| crystal | system | theory | remark | result |
|---|---|---|---|---|
| vacuum-separated HfO2 (111) slab containing 5 cation planes and constructed from the non-centrosymmetric orthorhombic structure (space group Pca2_1) | polar axis c, with 5 H2O taken up on each face per 45 Å² cell | r2SCAN+rVV10 | not checked against measurements | average M–OH distance for OH bridging 2 metal centers on the P− side 2.14 angstrom; average QTAIM charge of OH with 2 cation neighbors at the surface with negative polarization charge -0.68 e; mean Bader charge of H2O bound to no cations (at the polarization's negative face) 0.01 e; average cation–H2O bond length for 1-fold coordinated H2O on the negative polar surface 2.22 angstrom; average Bader charge qB of H2O attached to 1 cation on the negatively polarised face 0.01 e |
| isolated slab of 6 cation layers cut parallel to the (001) plane of β-Ga2O3 (space group C2/m) | indexed on a 12.2 × 3.0 × 5.8 Å cell, 2×1 cell, with 4 H2O taken up on each face per 37 Å² cell | r2SCAN+rVV10 | not checked against measurements | mean bond distance from surface OH to its 2 neighbouring cations 1.94 angstrom; avg. OH Bader charge (at the surface, bound to 2 cations) -0.66 e; mean Bader charge of surface H2O species with no bonded cation neighbors 0.00 e |
| a free-standing (011) film of 8 cation layers cut from polar orthorhombic (Pca21) Hf0.5Zr0.5O2 | polar axis c, Hf and Zr in alternate planes, 1×2 cell, with 3 × (OH⁻ added on the positive face and H⁺ added on the negative face) per 75 Å² cell | r2SCAN+rVV10 | not checked against measurements; it may have no barrier to the lower form; only metastable | average M–OH distance for OH bridging 2 metal centers on the P− side 2.19 angstrom; average QTAIM charge of OH with 2 cation neighbors at the surface with negative polarization charge -0.70 e |
| a free-standing (011) film of 8 cation layers cut from polar orthorhombic (Pca21) ZrO2 | polar axis c, with 3 HF taken up on each face per 38 Å² cell | r2SCAN+rVV10 | not checked against measurements | average M–OH distance for OH bridging 2 metal centers on the P− side 2.16 angstrom; average QTAIM charge of OH with 2 cation neighbors at the surface with negative polarization charge -0.67 e; average cation–H2O bond length for 1-fold coordinated H2O on the negative polar surface 2.30 angstrom; average Bader charge qB of H2O attached to 1 cation on the negatively polarised face 0.06 e |
| unsupported (001) nanosheet of 6 cation layers taken from the θ polymorph of Al2O3 (C2/m) | indexed on a 11.8 × 2.9 × 5.6 Å cell, 2×1 cell, with 1 H2O taken up on each face per 34 Å² cell | r2SCAN+rVV10 | not checked against measurements | mean bond distance from surface OH to its 2 neighbouring cations 1.87 angstrom; avg. OH Bader charge (at the surface, bound to 2 cations) -0.86 e |
| 6-cation-layer brookite TiO2(100) slab in vacuum | indexed on a 9.2 × 5.4 × 5.1 Å cell, with 1 HF taken up on each face per 28 Å² cell | r2SCAN+rVV10 | not checked against measurements | mean bond distance from surface OH to its 2 neighbouring cations 1.99 angstrom; avg. OH Bader charge (at the surface, bound to 2 cations) -0.57 e |